DFT results

Compound  Symmetry  System  Method  Result
In2Al2SbAs3  Cmmm  -  HSE06  average DOS within approximately ±0.2 eV of the Fermi level 0.360 states/eV per atom
Ag2 Sb1 Se4 Sn1  P2/m  (001) biaxial strain, ε = -3.6%  LDA (VWN)  average DOS within approximately ±0.2 eV of the Fermi level 0.214 states/eV per atom
Ga2AlN2As  P3m1  on the lattice of Ga2AlN2P  HSE06  average DOS within approximately ±0.2 eV of the Fermi level 0.090 states/eV per atom
Hg2 Mg1 S1 Se2  P-3m1  constrained to the Cd2MgSSe2 lattice  PBEsol  average DOS within approximately ±0.2 eV of the Fermi level 0.398 states/eV per atom
Cu2 In3 Ti3  P-62m  (0001) biaxial strain, ε = +0.8%  PBEsol  average DOS within approximately ±0.2 eV of the Fermi level 0.886 states/eV per atom; largest local spin magnetic moment μ_spin 0.000 Bohr magnetons; strain energy per atom 1.000 meV per atom; average of the two in-plane principal stresses (tension taken as positive) 1.294 GPa
C1 Si1 Ti1 W1  R3m  -  PBEsol  average DOS within approximately ±0.2 eV of the Fermi level 0.748 states/eV per atom; ⟨v_F⟩ 3.901 10⁵ m/s
C5 Cr1 Mo2 W2  Amm2  (001) biaxial strain, ε = -3%  r2SCAN  average DOS within approximately ±0.2 eV of the Fermi level 0.186 states/eV per atom; average of the two in-plane principal stresses (tension taken as positive) -28.37 GPa
Mg1 Pt2 Sc3  P4/mmm  -  LDA  average DOS within approximately ±0.2 eV of the Fermi level 0.780 states/eV per atom